Simulation summary

Nb5CrC3N3 (P3m1) by PET-OMat-S (machine-learned potential) => elastic constant C44 142.5 GPa, Poisson's ratio (Hill average) 0.263, longitudinal speed of sound in a polycrystal 8.240 km/s, transverse speed of sound in a polycrystal 4.674 km/s, elastic Debye temperature 697.9 K
α-Fe2O3 by r2SCAN+rVV10 => largest spin moment on one atom 4.184 μB; vs experiment: ordered moment 5 μB (α, corundum, for Fe, approximate, neutron diffraction)
MgHg3SeTe3 (R3m) by PET-MAD-S 1.6+D3(BJ) (machine-learned potential) (remark: without LO-TO splitting) => highest zone-center phonon frequency 266 cm-1
C8O4S2 (Pnnm), on the lattice of C8O4Se2 by HLE17 (remark: doubtful) => hole mass (harmonic mean over directions) 2.194 m_e
kesterite-type Cu2ZnGeTe4, uniaxially strained by +1.5% along [001], zero transverse strain by HSE06 => calculated smallest direct gap 0.677 eV
AgSn2Se3 (C2/m), C2/m-type ordering by PBEsol => formation energy -0.34 eV/atom
Pb2ZrHfO6 (P4mm) by LDA => formation energy -2.81 eV/atom
LaLuO3 (R-3c) by SevenNet-l3i5+D3(BJ) (machine-learned potential) => formation energy -3.63 eV/atom
Ba2Sr2Se3Te (I4/mmm), 4 GPa by r2SCAN => calculated smallest direct gap 2.033 eV
VRh8 (I4/mmm), at 3 GPa by r2SCAN => volume 13.5 Å³/atom
Sc2O3 (R-3c) by HSE06 => density 3.938 g/cm³, mean distance to the nearest neighbour 2.064 Å, lattice constant a 5.325 Å, lattice constant c 14.21 Å, shortest distance from Sc to another atom 2.064 Å; vs experiment: Sc2O3 (cubic, Ia-3): density 3.905 g/cm³
MnNi6Sn (P4/mmm) by SevenNet-l3i5 (machine-learned potential) => bulk modulus 170 GPa
Li2ZnGeO4 (I-42m) by HSE06 => mean electron effective mass 0.39 m_e
CdZn4S2Se3 (R3m), +2.4% (0001) biaxial strain, out-of-plane dimension fixed by HSE06 => mean distance to the nearest neighbour 2.444 Å, shortest distance from Zn to its first shell of neighbours 2.361 Å, longest distance from Zn to its first shell of neighbours 2.510 Å
MoZr2Se3Te3 (P3m1) by SevenNet-l3i5 (machine-learned potential) (remark: doubtful: it includes the strain energy of another functional's geometry) => formation energy -0.87 eV/atom
Hg5Sn3 (P4/mmm) by r2SCAN-L (remark: doubtful) => density of states within about 0.2 eV of the Fermi level 0.425 states/eV per atom